Calculated properties

According to r2SCAN, La2PdAu3Ge4 in P-4m2 has a modulus of the palladium nuclear quadrupole coupling e²Qq/h of 31.5 MHz and a highest pure quadrupole resonance frequency of palladium of 9.45 MHz.

According to r2SCAN, AlLaMgPt₂ in #119 has a width of the photon-energy range with hyperbolic dispersion of 0.00 eV and an absorptive part ε2 of the interband dielectric function averaged from 800 to 2500 nm of 44.

According to r²SCAN shifted to the HSE06 gap, LiS₂Tl in #122 has a computed absorption threshold measured from the band-gap energy of 0.02 eV, a direct absorption onset at α = 10 μm⁻¹ of 2.79 eV, a direct-transition absorption coefficient α(589 nm) of 0.00 per μm and a η_max of an ideal 0.5 μm thick solar cell (direct transitions only) of 18.4 %.

According to r²SCAN+rVV10, Ba₅Hg₂O₂Sb₄ in #12 has a Fermi-level DOS projected onto Ba 5d orbitals (per eV per Ba atom) of 0.041, a Fermi-level DOS projected onto Hg 5d orbitals (per eV per Hg atom) of 0.009, a Fermi-level DOS projected onto Sb 5s orbitals (per eV per Sb atom) of 0.003, a Fermi-level DOS projected onto Sb 5p orbitals (per eV per Sb atom) of 0.15 and a Fermi-level DOS projected onto O 2p orbitals (per eV per O atom) of 0.014.

At the r2SCAN level, Au₃Pd₂ in #123 shows a computed E_gap of 0.0 eV.

At the r2SCAN level, Ba₁₂BiPd₆ in #204 shows a Pd–Pd nearest-neighbor distance of 2.75 Å, a Ba–Pd nearest-neighbor distance of 3.14 Å and a Ba–Bi nearest-neighbor distance of 4.11 Å.

According to r2SCAN, Cu₃Pt₅ in #1 has an average Bader volume of Pt of 16.2 Å^3 and an average Bader volume of Cu of 10.4 Å^3.

At the r2SCAN level, Cu₂HfSe₅Sr₂ in #12 shows a convex hull distance ΔE_hull of 11 meV per atom, an E_coh of 4.49 eV atom⁻¹, a mass density of 6.21 g/cc and an E_form (SOC) of -1.451 eV atom⁻¹.

At the r²SCAN+U level, SrTiVO5 in C2/c shows a convex hull distance ΔE_hull of 53 meV per atom and a mass density of 4.26 g/cc.

At the r2SCAN level, BiCr₄Se₈ in #166 shows a magnetization of 0.41 T and a spin polarization at EF of 82 %.

At the r²SCAN+U level, CrF₆SrTl in #74 shows a hole effective mass along the b axis of 3.2 m₀, a hole eff. mass (c direction) of 4.1 m₀ and an a-axis hole mass mh,a of 7.2 m₀.

At the r2SCAN level, BaPd6In4 in P-6m2 shows a R at λ = 450 nm of 52 %, a R at λ = 550 nm of 57 %, a R at λ = 633 nm of 60 % and a R at λ = 650 nm of 59 %.